[rev-vdW-DF2] Si(001)-(2×1) surface terminated with hydrogen except at the reaction site, band of the Si-H stretch of SiH2 bonded to two Si (the lower in wavenumber of 2 such; one mode per cell) at the reacting site before the step Cl* + H* → HCl(g) (with both atoms from the first of two neighbouring top atoms that aren't dimerised (SiH-Cl and SiH-H); each site atom also has an outer H), 2.4 nm² per periodic cell: wave number (harmonic) = 2093 1/cm
[PBEsol] silylated amorphous SiO2 at coverages of 2.1 nm⁻² for OSi(CH3)3 and 2.1 nm⁻² for OH, band of the antisymmetric Si-O stretch of OH bonded to Si (mixed with the motion of the slab's own bonds; one mode per cell), 1.5 nm² per periodic cell (remark: such values missed their lab check in r2SCAN+rVV10; one small patch, and a learned potential made the glass): wave number (harmonic) = 1043 1/cm